crystal & system & method & remark & F binding energy at fixed charge state q = 0 (free-atom reference, positive = bound) [eV] \\
\hline
O dangling bond (backed by one Si) with added F near the interface of SiO2 on the polar faces of 4H-SiC & a-SiO$_2$, 3.3 Å from interface 1 with the Si-terminated (0001) face of 4H-SiC & HISS & one site in one model; the site was built around H, so may be tight; a lower structure may be missing; the passivant doesn't stay bonded at the defect; the defect moves or rebonds away from this site; a nearby site is lower; a lower state of another sort isn't counted; its depth differs with its charge; not checked against measurements & 4.87 \\